DFT results

amorphous In-Ga-Zn oxide (In:Ga:Zn = 1:1:2), 18 Ga atoms, defect-free, quenched sample 8 by r²SCAN (remark: not checked against measurements; a learned potential made the glass) => std dev of initial-state ΔBE(Ga 1s) over atomic sites 0.23 eV, minimum initial-state Ga 1s binding energy shift relative to the mean -0.47 eV, initial-state E_B,max − ⟨E_B⟩ for the Ga 1s level of these atoms 0.41 eV